Compound & Symmetry & Case & Theory & Remark & Result \\
\hline
amine-functionalized monoclinic HfO$_{2}$(001) bearing 3.8 bridging NH$_{2}$ and 3.8 bridging OH groups per square nanometer & - & C atom (in C4F5; bonded to 2 F and C; C-F 1.32 Å, C-C 1.33 Å) of reacted hexafluorobutadiene (split into C4F5 (on O) and F (on Hf)), adsorbate coverage of 0.95 per nm² & HSE06 ΔSCF on r2SCAN+rVV10 geometries & its lab check passed, but had no case like this; the surface is metastable, as it has a lower form; other products may be lower; less sure, as electrons probably drifted into a level that the hole pulls down & C 1s binding energy (referenced to the vacuum level of the adsorbate-free surface, calibrated to one measured line) 294.17 eV \\
β-Si3N4(0001) with 6.0 NH2 and 6.0 NH per nm² & - & band of the rock of NH2 bonded to Si (mixed with the antisymmetric Si-N stretch of NH bonded to two Si; the 3rd highest in wavenumber of 3 such; one mode per cell) at the reacting site before the step N-H* + N-Hf(NH2)3* → (N)2Hf(NH2)2* + NH3 (earlier: HfCl4 binds at N-H and loses Cl as HCl, then NH3 replaces the grafted group's Cl with NH2, releasing HCl (three times)), 1.5 nm² cell & r2SCAN+rVV10 & not checked against measurements; less sure, as it couples to atoms that were held & out-of-plane IR intensity per cell 0.1 km/mol \\
subsurface interstitial Cl under the Si-terminated hexagonal MoSi$_{2}$(10-11) surface & - & 1.4 Cl nm⁻², minimum-energy subsurface site no deeper than 2.15 Å & r2SCAN+rVV10 on rescaled rev-vdW-DF2 geometries & the same calculation in rev-vdW-DF2 missed its lab check on pure metals; metastable, as a structure with a displaced host atom lies over 1 eV lower & energy change on inserting one Cl atom into the solid from gaseous HCl with evolution of ½ H$_{2}$ gas (negative if energy is released) 6.71 eV; relative energy vs. surface Cl 8.10 eV \\
aqueous conversion of [Mg(NO3)(OH)(H2O)4] (octahedral, singlet, ligand bound by 1 O) to [Mg(NO3)(OH)(H2O)3] (octahedral, singlet, ligand bound by 2 O) & - & balanced by liquid water; ligand, in any protonation state: nitrate & PBE0-D3(BJ)/SMD//B3LYP-D4 with no outer waters & not checked against measurements & ΔG° at 25 °C -4.2 kJ mol⁻¹ \\
α-SiO$_{2}$ (quartz) (10-10) with 7.6 vicinal Si–OH per nm² & - & etch step (*O)2SiF2 + HCl(g) → (*O)SiClF2 + *OH (HCl breaking the Si-O back bond; once the site has reacted with 1 HF), 1.31 nm² supercell & HSE06-D3(BJ)//r2SCAN+rVV10 with a CCSD(T) cluster correction & not checked against measurements & adsorption energy E$_{ads}$ before reaction (negative = exothermic) -0.36 eV; E$_{rxn}$ (product minus isolated reactants) 0.45 eV \\
cubic GaSb (gallium antimonide) & F-43m, cubic & beryllium interstitial at the Ga-core 90-degree Shockley partial, Burgers vector 1/6⟨112⟩, line along ⟨110⟩, glide plane (111), core structure: glide set, with the double-period reconstruction, one defect per 17.3 Å of line & HSE06 on r2SCAN geometries & not checked against measurements; an electronic state is unsure & most stable charge state at the dislocation core with the Fermi level at mid-gap 0.00 e; most stable charge state in the bulk with the Fermi level at mid-gap 0.00 e; Fermi level above the bulk VBM at which the defect at the core changes between charge states +2 and 0 0.30 eV \\
WCl5 adsorbed on Ge(100)-(2×1), with one H on each dimer atom & - & coverage 0.78 per nm², intact & RPBE-D3//r2SCAN+rVV10 & not checked against measurements & adsorption energy, defined as E(adsorbate/surface) − E(surface) − E(free adsorbate) -0.94 eV \\
InGaZnO$_{4}$ (R3m) doped with tungsten to 4.9×10²⁰ atoms/cm³ (4% of the zinc sites) & - & layered crystal, Ga and Zn never sharing a layer, neutral dopant supercell, cell not relaxed after doping (undoped r2SCAN lattice), 3m site, no spin-orbit & r2SCAN & not checked against measurements & Fermi energy measured from the bottom of the conduction band for rigid filling of the undoped host bands with as many electrons 1.135 eV; DOS at the Fermi level in the rigid-band approximation (undoped host, same electron density) 1.7e+21 per eV per cm³ \\
gas-phase proton-transfer reaction Hf(OH)I$_{3}$ + H$_{2}$O → Hf(OH)$_{2}$I$_{2}$ + HI & - & - & ωB97M-V//ωB97X-D3(BJ) & - & transmission coefficient κ (Eckart tunneling, highest TS, 100 °C) 1.2; transmission coefficient κ (Eckart tunneling, highest TS, 200 °C) 1.1; transmission coefficient κ (Eckart tunneling, highest TS, 300 °C) 1.1; transmission coefficient κ (Eckart tunneling, highest TS, 400 °C) 1.1 \\
adsorbate-free hexagonal-phase La$_{2}$O$_{3}$(0001) & - & ordered monolayer of C6H6O (R-OH → RO* + H*, R = phenyl, H* on a surface anion), grafting density 4.99 molecules/nm², 2 per simulation cell & optB88-vdW on rev-vdW-DF2 geometries & this kind of calculation missed its lab check; such changes were mostly too negative; includes a rearrangement of the surface & ΔΦ (vacuum level shift, no band bending) -0.28 eV \\
MgZn7Se8 & F-43m & Ag on Mg's site, an ordered alloy & HSE06 & a lower state may be missing; a charge may not be stable; a further charge may be stable & upper limit of the stable charge-state range 1 e \\
CoH(PF$_{3}$)$_{4}$ adsorbate on the CoSi(100) slab with mixed Co–Si termination and a pre-existing P adlayer of 5.1 atoms/nm² & - & 1.56 nm² surface supercell & rev-vdW-DF2 & - & largest Co-P bond length inside the adsorbate 2.08 angstrom; largest F-P bond length inside the adsorbate 1.58 angstrom; adsorbate Co–H bond length 1.50 angstrom \\